Computed values

Crystal & Case & Functional & Remark & Result \\
\hline
bare Si(100), with buckled dimers (p(2×2)) & Cl atom (in Cl3Mo; bonded to Mo) of reacted MoCl5 (split into Cl3Mo (on Si) and 2 × Cl (on Si)), coverage 0.85 per nm² & PBEsol ΔSCF on r²SCAN+rVV10 geometries & its lab check passed, but had no case like this; other products may be lower & core-level Cl 2p3/2 binding energy (from the vacuum level of the adsorbate-free surface, calibrated to one measured line) 203.00 eV \\
SiHCl$_3$* → SiCl$_3$* + H* on Cl-precovered, Si-terminated Mo$_3$Si(110) (8.9 Cl/nm²) & slab area 1.35 × 10⁻¹⁴ cm² per cell & RPBE//rev-vdW-DF2 & the layer rearranges into a higher form than its reference, and a lower one may exist; DFT didn't follow the whole path; it binds differently on the clean surface; the clean surface's value is doubtful & energy of the transition state less that on the clean surface, both relative to the gas 4.14 eV \\